crystal & space group & case & method & remark & shortest C-C bond length at the dislocation core [angstrom] & d$_{max}$(C–C) at the core [angstrom] \\
\hline
C (carbon) & Fd-3m & perfect dislocation of pure screw character, b = 1/2⟨110⟩, line direction ⟨110⟩, lowest-energy core found, periodic dislocation dipole, core separation 10 Å & r2SCAN meta-GGA & not checked against measurements & 1.45 & 1.79 \\